Computed values

low-density amorphous InGaZnO4 (4.75 g/cm³), O atom (bonded to 2 In and 2 Ga at 1.86 to 2.19 Å), defect-free, quenched sample 5 / r2SCAN with semicore states (remark: such values missed their lab check; a learned potential made the glass; the sign means little, as η is near 1) / ¹⁷O quadrupole coupling constant (C_Q) -2.31 MHz